DFT results

compound & space group & system & functional & result \\
\hline
ErThRh$_{2}$Ga$_{4}$ & Amm2 & - & r2SCAN & V/N 18.4 A^3/atom \\
AsSe2Tl & P2_1 & - & HSE06 & calculated energy band gap 1.61 eV \\
NbCu$_{2}$Si$_{2}$ & I4/mmm & - & r2SCAN & V/N 13.5 A^3/atom \\
PtGeP & P2$_{1}$3 & - & PBE & ρ 9.47 g/cc; formation energy ΔE$_{cp}$ relative to the most competing phases 103 meV atom⁻¹; E$_{coh}$ per atom 4.68 eV per atom; electronic DOS g(E$_{F}$) 0.66 per eV per atom \\
ThCu$_{4}$Al$_{8}$ & I4/mmm & - & r2SCAN & total magnetic moment per atom 0.00 Bohr magnetons per atom \\
Y$_{2}$CuO$_{2}$Cl$_{3}$ & P3m1 & - & r2SCAN+rVV10 & V/N 19.4 A^3/atom \\
Cu3Au-type ScPt$_{3}$ & - & (111) surface & PBE & workfunction 4.83 eV \\
CaAl$_{2}$ThO$_{6}$ & P2$_{1}$/m & - & r2SCAN & ρ 6.67 g/cc; formation energy ΔE$_{cp}$ relative to the most competing phases 28 meV atom⁻¹; E$_{coh}$ per atom 6.78 eV per atom \\